RbLiCoBr₄ (P2₁/m) / r2SCAN+U+rVV10 shifted to the HSE06 gap / refractive index at 589 nm (along b) 1.76 / refractive index at 589 nm (at 16° from c) 1.76 / refractive index at 589 nm (at 31° from a) 1.80
AgCrSe2 (R-3m) / r2SCAN shifted to the HSE06 gap / refractive index at 589 nm (across c) 3.51 / refractive index at 589 nm (along c) 3.65
Gd₃Fe₄CmO₁₂ (Pm) / r2SCAN+U shifted to the HSE06 gap / refractive index at 589 nm (along b) 2.30 / refractive index at 589 nm (at 4° from a) 2.32 / refractive index at 589 nm (nearly perpendicular to the ab plane) 2.34
Ba₂BN₂Cl (R3̄m) / r2SCAN shifted to the HSE06 gap / refractive index at 589 nm (across c) 1.87 / refractive index at 589 nm (along c) 1.96